When IrV3 (Pm-3n) is measured, the band gap is 0 eV (A15, a metal, no gap). We ran PBEsol+DMFT at 600 K with a fixed double counting, paramagnetic on A15 IrV₃ (Pm-3n, #223) and found that its paramagnet's gap by DMFT is 0.0 eV, its mass enhancement by DMFT is 1.21, its electronic heat capacity coefficient γ by DMFT, per formula unit is 7.8 mJ/(mol K²), its largest instantaneous local moment along one axis by DMFT is 1.84 μB and its paramagnet's largest lasting local moment along one axis by DMFT is 0.15 μB.

When YHf2N3 (P-3m1) is calculated with r2SCAN, the volume is 12 Å³ per atom.